Computed values

Task: estimate the r²SCAN result for Y2Rh2Cu15 (space group R-3m).
Answer: Y 4d partial density of states at the Fermi level per eV per Y atom 0.54, Rh 4d partial density of states at the Fermi level per eV per Rh atom 0.93 and Cu 3d partial density of states at the Fermi level per eV per Cu atom 0.12

Task: estimate the r²SCAN result for Ni₈BAs₂ (space group C2/m, no. 12).
Answer: Ni 3d partial density of states at the Fermi level per eV per Ni atom 0.51, B 2p partial density of states at the Fermi level per eV per B atom 0.16, As 4s partial density of states at the Fermi level per eV per As atom 0.042 and As 4p partial density of states at the Fermi level per eV per As atom 0.22

Q: What does r²SCAN give for Sr3Sn2N2 (space group I4/mmm)?
A: The Sr 4d partial density of states at the Fermi level per eV per Sr atom is 0.23, the Sn 5s partial density of states at the Fermi level per eV per Sn atom is 0.029, the Sn 5p partial density of states at the Fermi level per eV per Sn atom is 0.41 and the N 2p partial density of states at the Fermi level per eV per N atom is 0.28.

Task: estimate the r²SCAN result for Ti2FeCo (space group P4/mmm).
Answer: Ti 3d partial density of states at the Fermi level per eV per Ti atom 0.40, Fe 3d partial density of states at the Fermi level per eV per Fe atom 0.33 and Co 3d partial density of states at the Fermi level per eV per Co atom 0.17

Q: What does r²SCAN give for Mg6AuGa2 (space group P-62m)?
A: The Au 5d partial density of states at the Fermi level per eV per Au atom is 0.029, the Ga 4s partial density of states at the Fermi level per eV per Ga atom is 0.043 and the Ga 4p partial density of states at the Fermi level per eV per Ga atom is 0.77.

Task: estimate the r²SCAN result for Hf₂V₄Ge₃C₃ (space group C2/c, no. 15).
Answer: Hf 5d partial density of states at the Fermi level per eV per Hf atom 0.45, V 3d partial density of states at the Fermi level per eV per V atom 1.27, Ge 4s partial density of states at the Fermi level per eV per Ge atom 0.029, Ge 4p partial density of states at the Fermi level per eV per Ge atom 0.19 and C 2p partial density of states at the Fermi level per eV per C atom 0.072

Q: What does r²SCAN give for RhCuSn₄ (space group I4/mcm, no. 140)?
A: The Rh 4d partial density of states at the Fermi level per eV per Rh atom is 0.37, the Cu 3d partial density of states at the Fermi level per eV per Cu atom is 0.059, the Sn 5s partial density of states at the Fermi level per eV per Sn atom is 0.080 and the Sn 5p partial density of states at the Fermi level per eV per Sn atom is 0.18.

Task: estimate the r²SCAN result for Zr3Zn2 (space group P42/mnm).
Answer: Zr 4d partial density of states at the Fermi level per eV per Zr atom 1.32 and Zn 3d partial density of states at the Fermi level per eV per Zn atom 0.029